At the BEEF-vdW on rescaled rev-vdW-DF2 geometries level, migration of the B atom deeper into NiAl at its Al-terminated (100) surface (1.5 B atoms/nm², from the lowest-energy site within 2.15 Å below the surface to the lowest-energy site at a depth of 2.15–4.3 Å) (remark: not checked against measurements; a host atom moved far off its site; metastable, as a structure with a displaced host atom lies lower; run without spin, though it may be magnetic; a lower route may have been missed) shows an overall barrier (without zero-point energy) of 0.88 eV.